Simulation summary

With transition-state theory on ωB97M-V//r²SCAN+rVV10 with a CCSD(T) cluster correction, we obtain for the reaction O-H* + BCl3 → O-BCl2* + HCl (first ligand exchange) on α-cristobalite SiO$_2$(101) with 4.9 single Si-OH groups per nm² (lateral cell area of 1.63 nm²) (remark: r2SCAN+rVV10 missed its lab check on barriers; a lower path may exist; other bonds change too) a lg(k/s⁻¹), adsorbed state → TS, at 100 °C of 6.9 and a lg(k/s⁻¹), adsorbed state → TS, at 200 °C of 8.0.
With transition-state theory on RPBE//r²SCAN+rVV10, we obtain for the etch step (*N)2(*NH)SiF + HF(g) + H2O(g) → (*N)2SiF2···*NH2 + H2O(g) (HF adding across the Si-N back bond (to *NH), with H2O as the proton's relay; biaxially strained by -2%) on β-Si$_3$N$_4$(0001) with 6.0 × 10¹⁴ NH$_2$/cm² and 6.0 × 10¹⁴ NH/cm² (1.44 nm² slab model) (remark: r2SCAN+rVV10 missed its lab check on barriers; other bonds change too) a log₁₀[k(25 °C)/s⁻¹] for reaction from the adsorbed complex of -14.6, a log₁₀[k(250 °C)/s⁻¹] for reaction from the adsorbed complex of -3.1 and a log₁₀[k(600 °C)/s⁻¹] for reaction from the adsorbed complex of 3.0.
Calculations on the reaction F* + H* → HF(g) (recombinative desorption) at facing atoms of two dimer rows (Si-F and Si-H) on otherwise hydrogen-terminated Si(001)-2×1 surface (lateral cell size 2.36 nm²) with transition-state theory on RPBE//r²SCAN+rVV10 (remark: r2SCAN+rVV10 missed its lab check on barriers) yield a log10 of the first-order rate constant for barrier crossing in 1/s at 400 °C of -9.2, a log10 of the first-order rate constant for barrier crossing in 1/s at 600 °C of -4.0, a log10 of the first-order rate constant for barrier crossing in 1/s at 800 °C of -0.7 and a log10 of the first-order rate constant for barrier crossing in 1/s at 1000 °C of 1.5.